Calculated properties

We ran HSE06 on Cd2Sn2SeS2Te in P4mm and found that its density of states within about 0.4 eV of the Fermi level is 0.090 states/eV per atom.
We ran r2SCAN on the (001) surface of Ta2Ti3C5 in Immm (7.7 Å film) and found that its density of states within about 0.2 eV of the Fermi level is 0.335 states/eV per atom.
We ran OFR2 on Zr substituting for Pb in tetragonal PbTiO3 in P4mm (1 in 8) and found that its calculated widest gap near the Fermi level is 2.475 eV and its calculated gap between filled and empty levels is 0.000 eV.
When a neutral Y self-interstitial in YCoBN in P4/nmm (32-atom cell, from the pure elements) is calculated with r2SCAN, the defect formation energy is 9.02 eV.
When the (11-20) facet of NbTi2SiC4 in P3m1 (8.1 Å film) is calculated with WC (remark: doubtful: it includes the strain energy of another functional's geometry), the surface energy is 2.01 J/m2.
We ran HSE06 on Mg substituting for In (site 2 of 4) in In4Ga3P3Sb4 in P1 (1 in 8) (remark: doubtful: it includes the strain energy of another functional's geometry) and found that its substitution energy is 0.32 eV.
When a neutral Y vacancy (next to 2 As, 3 Bi and 1 Sb) in Y6As2SbBi3 in P-1 (36-atom cell) is calculated with r2SCAN, the density of states within about 0.4 eV of the Fermi level is 0.260 states/eV per atom.
We ran r2SCAN+SOC on a neutral Pt vacancy (site 2 of 4) in NbPt9Zn2 in P4/mmm (24-atom cell, from the pure elements) (remark: doubtful: it includes the strain energy of another functional's geometry) and found that its defect formation energy is 1.23 eV.